DFT results

pristine am-InGaZnO4 surface, surface Ga atom (bonded to 4 O, and to O of the adsorbate; 1.9 Å below the adsorbate-free surface's top heavy atom) beside intact adsorbed Si(OEt)4, at a coverage of 0.86/nm²
functional: r2SCAN ΔSCF on r2SCAN+rVV10 geometries
remark: its lab check passed, but had no case like this; one small patch, and a learned potential made the glass; its calibration, in a metal, may not carry over; at best metastable, as a reacted form is lower
Ga 2p3/2 binding energy (referenced to the vacuum level of the adsorbate-free surface, calibrated to one measured line): 1123.28 eV